Calculated properties

DFT-PBEsol predicts that O on N's site in a stack of monoclinic HfO2(010) between TiN(001) electrodes with 3.7 more O per nm² (in the electrode's outer plane at interface 1, at a site bonded to 5 Ti, 9.4×10¹³ per cm²) (remark: one site in one model; only its sign was checked against measurements) has a shift of the electron barrier (positive if the effective work function rises) of -0.02 eV. hybrid DFT (HSE06) predicts that C substituting for O in an orthorhombic Hf$_{0.5}$Zr$_{0.5}$O$_{2}$ stack between TiN(111) electrodes with 5.6 nm⁻² excess O (1.4 Å from the electrode's outer plane at interface 1, at a site bonded to 2 Hf + 3 Ti, 6.3×10¹³ per cm²) (remark: one site in one model; run without spin; only its sign was checked against measurements) has a shift of the electron barrier (positive if the effective work function rises) of 0.20 eV.